Calculated properties

With HSE06, we obtain for CuCdGaS3 (Cm, no. 8) a formation energy per atom of -0.72 eV per atom. Calculations on TiTaN (P3m1, no. 156) with Meep, on r2SCAN yield a polarization extinction ratio (PER) of the wire grid at 248 nm of 31.6 dB and a transmission of the wire grid at 248 nm of 45 %. With r2SCAN, we obtain for HfRh3B (Pm-3m, no. 221) a mass per unit volume of 12.05 g cm⁻³, a formation energy with respect to competing phases of 48 meV atom⁻¹, a cohesion energy of 6.59 eV per atom and a Fermi-level density of states of 0.02 per eV per atom. With r2SCAN, we obtain for Mg2TeO5 (C2/c) an atomic volume of 11.1 A^3/atom. Calculations on Y2CdS4 thiospinel with a calculation of effective masses (r2SCAN on HSE06's structure, without spin-orbit coupling) yield a separation ΔE between the top valence band and the next lower band at the hole band edge of 0.00 eV. Calculations on Fe2P2O7 (P-1, no. 2) with PBEsol+DMFT at 600 K with no U on the anions, paramagnetic, at long wavelengths yield a long-wavelength index of refraction from dynamical mean-field theory of 1.746. Calculations on LuInO3 (R-3, no. 148) with r2SCAN yield an atomic volume of 13.2 A^3/atom. With r2SCAN+rVV10, we obtain for SrTa4O11 (P6322, no. 182) a mass per unit volume of 7.87 g cm⁻³, a formation energy with respect to competing phases of -11 meV atom⁻¹ and a cohesion energy of 7.43 eV per atom.